CH3F adspecies on the Si termination of NbSi2(10-12) was studied in rev-vdW-DF2, where its shortest F–Nb bond length between adsorbate and surface equals 2.66 Å, its carbon–hydrogen bond length in the adsorbate equals 1.10 Å and its carbon–fluorine bond length in the adsorbate equals 1.42 Å.